Formula, Space group, Theory, Bulk modulus K [GPa]
cubic perovskite YbKF₃, "Pm3̄m, no. 221", SevenNet-l3i5 (machine-learned potential), 55